{"compound": "Mo4Se7S", "space_group": "R3m", "method": "HSE06+D3", "theoretical bandgap energy [eV]": 1.48}
{"compound": "Ca2AgIn", "system": "thin (100)-oriented layer, slab thickness ca. 10 Å, Miller indices {110} in the underlying cubic lattice, Sr substitution at the outermost Ca positions", "method": "r2SCAN meta-GGA", "theoretical bandgap energy [eV]": 0.00}
{"compound": "NpCuPO", "space_group": "P4/nmm", "method": "HSE06 hybrid DFT", "theoretical bandgap energy [eV]": 0.00}
{"compound": "Ca2Pd4InSn", "space_group": "P-3m1", "system": "(10-10) surface, 11.8 Å film", "method": "HSE06 hybrid DFT", "theoretical bandgap energy [eV]": 0.00}
{"compound": "Pd2Ag7", "space_group": "P-31m, no. 162", "system": "(0001)-oriented surface, 6.9 Å thick layer", "method": "r²SCAN+SOC", "theoretical bandgap energy [eV]": 0.00}
{"compound": "Hf4ZrCu", "space_group": "P4/mmm, no. 123", "system": "(110)-oriented surface, 8.8 Å thick layer", "method": "r2SCAN meta-GGA", "theoretical bandgap energy [eV]": 0.00}
{"compound": "CoPd2", "space_group": "I4/mmm", "system": "(001) surface, 22.2 Å film", "method": "HSE06 hybrid DFT", "theoretical bandgap energy [eV]": 0.00}
{"compound": "Sc3FeIn3Ge2", "space_group": "P-62m, no. 189", "system": "(10-10)-oriented surface, 18.3 Å thick layer", "method": "GGA-PBEsol", "theoretical bandgap energy [eV]": 0.00}
{"compound": "BaZn2Sb2", "space_group": "Pnma, no. 62", "system": "(010)-oriented surface, 6.7 Å thick layer", "method": "HSE06 hybrid DFT", "theoretical bandgap energy [eV]": 1.13}
{"compound": "In2GaTe2Se", "space_group": "Imm2, no. 44", "system": "(100)-oriented surface, 8.4 Å thick layer", "method": "HSE06 hybrid DFT", "theoretical bandgap energy [eV]": 0.00}
{"compound": "MoPt2S5Te", "space_group": "Cm", "method": "CAM-B3LYP", "theoretical bandgap energy [eV]": 3.18}
{"compound": "Zr2PdAl", "space_group": "P4/mmm, no. 123", "method": "HSE06 hybrid DFT", "theoretical bandgap energy [eV]": 0.00}
{"compound": "Ba2Sr7", "space_group": "P-3m1, no. 164", "system": "(10-10)-oriented surface, 11.6 Å thick layer", "method": "HSE06 hybrid DFT", "theoretical bandgap energy [eV]": 0.00}
{"compound": "Rb2TiCl4Br2", "space_group": "I4/mmm, no. 139", "system": "(100)-oriented surface, 10.7 Å thick layer", "method": "HISS", "theoretical bandgap energy [eV]": 3.72}
{"compound": "PdAu2Zn6", "space_group": "C2/m, no. 12", "system": "(001)-oriented surface, 7.8 Å thick layer", "method": "GGA-PBEsol", "theoretical bandgap energy [eV]": 0.00}
{"compound": "RhPoAt", "space_group": "C2/m, no. 12", "system": "ultrathin sheet, 2 layers thick", "method": "HSE06+D3(BJ)", "theoretical bandgap energy [eV]": 0.84}